Calculations on Ga5N2As3 [Imm2] with LAK (remark: doubtful: it includes the strain energy of another functional's geometry) yield a formation enthalpy of -0.31 eV atom⁻¹. Calculations on Ag5H4F [C2/m] with r2SCAN yield a formation enthalpy of -0.02 eV atom⁻¹. Calculations on HfZrSnSe6 [R3] with rVV10 yield a formation enthalpy of -0.91 eV atom⁻¹. Calculations on PtNi2Ga3 [P4/mmm] with r2SCAN yield a formation enthalpy of -0.39 eV atom⁻¹.